1. K4BeP2 in R-3m, (11-20)-oriented surface, 11.0-Å-thick slab: HSE06 mean distance to the nearest neighbour 2.658 Å, distance between the film's outermost nuclei 8.528 Å, shortest distance between two atoms 1.984 Å
2. La2Ag2SiSn in P3m1, (11-20)-oriented surface, 7.0-Å-thick slab: PBEsol mean distance to the nearest neighbour 2.818 Å, distance between the film's outermost nuclei 5.169 Å, shortest distance between two atoms 2.566 Å
3. SrNiAl2 in R-3m, (11-20) surface, 8.3 Å film: r²SCAN mean distance to the nearest neighbour 2.619 Å, distance between the film's outermost nuclei 6.899 Å, shortest distance between two atoms 2.345 Å
4. Np2NSb in R-3m, (11-20) surface, 6.7 Å film: PBEsol mean distance to the nearest neighbour 2.469 Å, distance between the film's outermost nuclei 5.178 Å, shortest distance between two atoms 2.208 Å